DFT results

Within optB88-vdW, CsAgHfF6 (space group P312) is found to have a volume per atom of 21 Å³ per atom.
Na2ThAs2 (space group P-3m1) was studied in DFT (PBEsol), where its volume per atom equals 26 Å³ per atom.